Computed values

Calculations on a Re atom occupying a Ga lattice site ($\mathrm{Re_{Ga}}$) in wurtzite gallium(III) nitride (P6$_{3}$mc) (net spin 0 μB at charge +4 and 1 μB at charge +3) with HISS (remark: an unsure charge correction; such values missed their lab check) yield a reorganization energy in charge state +4, from the optimized geometry of charge state +3 of 0.69 eV, a mean number of phonons emitted (Huang–Rhys factor) on relaxing in charge state +4 from the charge +3 geometry of 14, an effective vibrational energy ħΩ of the charge +4 state along the +4/+3 configuration coordinate of 45 meV, a reorganization energy in charge state +3, from the optimized geometry of charge state +4 of 0.72 eV, a mean number of phonons emitted (Huang–Rhys factor) on relaxing in charge state +3 from the charge +4 geometry of 14 and an effective vibrational energy ħΩ of the charge +3 state along the +4/+3 configuration coordinate of 46 meV.
Calculations on a Ge-vacancy complex ($\mathrm{V_{C}}$–$\mathrm{Ge_{C}}$) in cubic diamond (carbon) (net spin 1 μB at charge -1 and 0 μB at charge -2) with HISS (remark: such values missed their lab check) yield a reorganization energy in charge state -1, from the optimized geometry of charge state -2 of 0.06 eV, a mean number of phonons emitted (Huang–Rhys factor) on relaxing in charge state -1 from the charge -2 geometry of 1.1, an effective vibrational energy ħΩ of the charge -1 state along the -1/-2 configuration coordinate of 56 meV, a reorganization energy in charge state -2, from the optimized geometry of charge state -1 of 0.09 eV, a mean number of phonons emitted (Huang–Rhys factor) on relaxing in charge state -2 from the charge -1 geometry of 1.3 and an effective vibrational energy ħΩ of the charge -2 state along the -1/-2 configuration coordinate of 71 meV.
Calculations on Re on Si's site in beta-Si3N4 (P63/m) (net spin 0 μB at charge -3 and 1 μB at charge -4) with HISS (remark: one charge is never the lowest (negative U); an unsure charge correction; such values missed their lab check) yield a reorganization energy in charge state -3, from the optimized geometry of charge state -4 of 1.49 eV, a mean number of phonons emitted (Huang–Rhys factor) on relaxing in charge state -3 from the charge -4 geometry of 30, an effective vibrational energy ħΩ of the charge -3 state along the -3/-4 configuration coordinate of 45 meV, a reorganization energy in charge state -4, from the optimized geometry of charge state -3 of 1.15 eV, a mean number of phonons emitted (Huang–Rhys factor) on relaxing in charge state -4 from the charge -3 geometry of 31 and an effective vibrational energy ħΩ of the charge -4 state along the -3/-4 configuration coordinate of 32 meV.
Calculations on Ta on Hf's site in HfO2 (Pca21) (net spin 1 μB at charge 0 and 2 μB at charge -1) with HSE06 hybrid DFT (remark: such values missed their lab check) yield a reorganization energy in charge state 0, from the optimized geometry of charge state -1 of 0.88 eV, a mean number of phonons emitted (Huang–Rhys factor) on relaxing in charge state 0 from the charge -1 geometry of 16, an effective vibrational energy ħΩ of the charge 0 state along the 0/-1 configuration coordinate of 47 meV, a reorganization energy in charge state -1, from the optimized geometry of charge state 0 of 0.80 eV, a mean number of phonons emitted (Huang–Rhys factor) on relaxing in charge state -1 from the charge 0 geometry of 15 and an effective vibrational energy ħΩ of the charge -1 state along the 0/-1 configuration coordinate of 44 meV.
With r2SCAN meta-GGA, we obtain for a substitutional Cr dopant ($\mathrm{Cr_{Ge}}$) in diamond-cubic germanium (Fd-3m) (net spin 3 μB at charge -1 and 4 μB at charge -2) (remark: one charge would lose its carrier to a band; this level is far from its measurements; such values missed their lab check) a reorganization energy in charge state -1, from the optimized geometry of charge state -2 of 0.03 eV, a mean number of phonons emitted (Huang–Rhys factor) on relaxing in charge state -1 from the charge -2 geometry of 3.0, an effective vibrational energy ħΩ of the charge -1 state along the -1/-2 configuration coordinate of 10 meV, a reorganization energy in charge state -2, from the optimized geometry of charge state -1 of 0.01 eV, a mean number of phonons emitted (Huang–Rhys factor) on relaxing in charge state -2 from the charge -1 geometry of 0.68 and an effective vibrational energy ħΩ of the charge -2 state along the -1/-2 configuration coordinate of 8 meV.
With HISS, we obtain for Al on La's site in hexagonal La2O3 (P-3m1) (net spin 0 μB at charge 0 and 1 μB at charge -1) (remark: depends on the cell's size; from an extrapolated curve; such values missed their lab check) a reorganization energy in charge state -1, from the optimized geometry of charge state 0 of 0.94 eV and a mean number of phonons emitted (Huang–Rhys factor) on relaxing in charge state -1 from the charge 0 geometry of 28.
With HISS, we obtain for C at an interstitial site ($\mathrm{C_{i}}$) in wurtzite aluminium nitride (P6$_{3}$mc) (net spin 2 μB at charge 0 and 1 μB at charge -1, in a metastable form at charge 0) (remark: the spin is unsure; such values missed their lab check) a reorganization energy in charge state 0, from the optimized geometry of charge state -1 of 1.16 eV, a mean number of phonons emitted (Huang–Rhys factor) on relaxing in charge state 0 from the charge -1 geometry of 22, an effective vibrational energy ħΩ of the charge 0 state along the 0/-1 configuration coordinate of 47 meV, a reorganization energy in charge state -1, from the optimized geometry of charge state 0 of 1.28 eV, a mean number of phonons emitted (Huang–Rhys factor) on relaxing in charge state -1 from the charge 0 geometry of 20 and an effective vibrational energy ħΩ of the charge -1 state along the 0/-1 configuration coordinate of 59 meV.
Calculations on H at an interstitial site ($\mathrm{H_{i}}$) in 4H-carborundum (P6$_{3}$mc) (net spin 0 μB at charge +1 and 1 μB at charge 0) with DD-r2SCAN (remark: one charge is never the lowest (negative U); from an extrapolated curve; such values missed their lab check) yield a reorganization energy in charge state 0, from the optimized geometry of charge state +1 of 1.62 eV.
Calculations on a Co atom occupying a Si lattice site ($\mathrm{Co_{Si}}$) in zinc-blende GeSi (an ordered alloy, net spin 2 μB at charge -1 and 3 μB at charge -2) with r2SCAN meta-GGA (remark: such values missed their lab check) yield a reorganization energy in charge state -1, from the optimized geometry of charge state -2 of 0.06 eV, a mean number of phonons emitted (Huang–Rhys factor) on relaxing in charge state -1 from the charge -2 geometry of 4.5, an effective vibrational energy ħΩ of the charge -1 state along the -1/-2 configuration coordinate of 13 meV, a reorganization energy in charge state -2, from the optimized geometry of charge state -1 of 0.08 eV, a mean number of phonons emitted (Huang–Rhys factor) on relaxing in charge state -2 from the charge -1 geometry of 5.4 and an effective vibrational energy ħΩ of the charge -2 state along the -1/-2 configuration coordinate of 14 meV.
Calculations on a W atom occupying an In lattice site ($\mathrm{W_{In}}$) in indium gallium zinc oxide (InGaZnO$_{4}$) (P2/m) (with its cations ordered, on the In site with 6 O neighbours at a mean 2.19 Å, net spin 1 μB at charge +2 and 2 μB at charge +1) with r2SCAN meta-GGA (remark: one charge would lose its carrier to a band; such values missed their lab check) yield a reorganization energy in charge state +2, from the optimized geometry of charge state +1 of 0.81 eV, a mean number of phonons emitted (Huang–Rhys factor) on relaxing in charge state +2 from the charge +1 geometry of 17, an effective vibrational energy ħΩ of the charge +2 state along the +2/+1 configuration coordinate of 42 meV, an effective vibrational energy ħΩ of the charge +1 state along the +2/+1 configuration coordinate of 40 meV and a free-to-bound emission linewidth at 0 K (hole capture in charge state +1) of 0.47 eV.
Calculations on a Si–Sn defect pair ($\mathrm{Si_{i}}$–$\mathrm{Sn_{Si}}$) in diamond cubic elemental silicon (Fd-3m) (net spin 0 μB at charge +2 and 1 μB at charge +1) with HSE06 hybrid DFT (remark: one charge is never the lowest (negative U); such values missed their lab check) yield a reorganization energy in charge state +2, from the optimized geometry of charge state +1 of 0.29 eV, a mean number of phonons emitted (Huang–Rhys factor) on relaxing in charge state +2 from the charge +1 geometry of 15, an effective vibrational energy ħΩ of the charge +2 state along the +2/+1 configuration coordinate of 20 meV, an effective vibrational energy ħΩ of the charge +1 state along the +2/+1 configuration coordinate of 18 meV and a free-to-bound emission linewidth at 0 K (hole capture in charge state +1) of 0.19 eV.
With HISS, we obtain for P on Si's site in α-quartz SiO2 (P3221) (net spin 0 μB at charge +1 and 1 μB at charge 0) (remark: one charge is never the lowest (negative U); from an extrapolated curve; such values missed their lab check) a reorganization energy in charge state 0, from the optimized geometry of charge state +1 of 4.65 eV and a mean number of phonons emitted (Huang–Rhys factor) on relaxing in charge state 0 from the charge +1 geometry of 100.
Calculations on a Fe atom occupying an In lattice site ($\mathrm{Fe_{In}}$) in bixbyite indium sesquioxide (Ia-3) (on the In site with 6 O neighbours at a mean 2.18 Å, net spin 3 μB at charge +2 and 4 μB at charge +1, in a metastable form at charge +1) with r2SCAN meta-GGA (remark: a lower electronic state was found; from an extrapolated curve; such values missed their lab check) yield a reorganization energy in charge state +2, from the optimized geometry of charge state +1 of 0.80 eV and a mean number of phonons emitted (Huang–Rhys factor) on relaxing in charge state +2 from the charge +1 geometry of 21.
Calculations on Ca on Al's site in alpha-Al2O3 (R-3c) (net spin 3 μB at charge +2 and 2 μB at charge +1) with DD-r2SCAN (remark: the spin is unsure; such values missed their lab check) yield a reorganization energy in charge state +2, from the optimized geometry of charge state +1 of 1.46 eV, a mean number of phonons emitted (Huang–Rhys factor) on relaxing in charge state +2 from the charge +1 geometry of 27, an effective vibrational energy ħΩ of the charge +2 state along the +2/+1 configuration coordinate of 45 meV, a reorganization energy in charge state +1, from the optimized geometry of charge state +2 of 1.91 eV, a mean number of phonons emitted (Huang–Rhys factor) on relaxing in charge state +1 from the charge +2 geometry of 33 and an effective vibrational energy ħΩ of the charge +1 state along the +2/+1 configuration coordinate of 51 meV.
With HISS, we obtain for Rh on Zr's site in monoclinic ZrO2 (P21/c) (net spin 1 μB at charge -2 and 0 μB at charge -3) (remark: one charge is never the lowest (negative U); such values missed their lab check) a reorganization energy in charge state -2, from the optimized geometry of charge state -3 of 0.99 eV, a mean number of phonons emitted (Huang–Rhys factor) on relaxing in charge state -2 from the charge -3 geometry of 25, an effective vibrational energy ħΩ of the charge -2 state along the -2/-3 configuration coordinate of 33 meV, a reorganization energy in charge state -3, from the optimized geometry of charge state -2 of 0.94 eV, a mean number of phonons emitted (Huang–Rhys factor) on relaxing in charge state -3 from the charge -2 geometry of 24 and an effective vibrational energy ħΩ of the charge -3 state along the -2/-3 configuration coordinate of 32 meV.
Calculations on a Ga atom occupying a Hf lattice site ($\mathrm{Ga_{Hf}}$) in hafnium zirconate (HfZrO$_{4}$) (Pc) (net spin 2 μB at charge +1 and 1 μB at charge 0, in a metastable form at charge 0) with r2SCAN meta-GGA (remark: the same atoms are lower as another defect; one charge would lose its carrier to a band; from an extrapolated curve; such values missed their lab check) yield a reorganization energy in charge state +1, from the optimized geometry of charge state 0 of 0.71 eV and a mean number of phonons emitted (Huang–Rhys factor) on relaxing in charge state +1 from the charge 0 geometry of 26.
Calculations on Ru on Ga's site in zinc-blende GaAs (F-43m) (net spin 1 μB at charge 0 and 2 μB at charge -1) with r2SCAN meta-GGA (remark: the spin is unsure; such values missed their lab check) yield a reorganization energy in charge state 0, from the optimized geometry of charge state -1 of 0.14 eV, a mean number of phonons emitted (Huang–Rhys factor) on relaxing in charge state 0 from the charge -1 geometry of 10, an effective vibrational energy ħΩ of the charge 0 state along the 0/-1 configuration coordinate of 13 meV, a reorganization energy in charge state -1, from the optimized geometry of charge state 0 of 0.14 eV, a mean number of phonons emitted (Huang–Rhys factor) on relaxing in charge state -1 from the charge 0 geometry of 9.7 and an effective vibrational energy ħΩ of the charge -1 state along the 0/-1 configuration coordinate of 13 meV.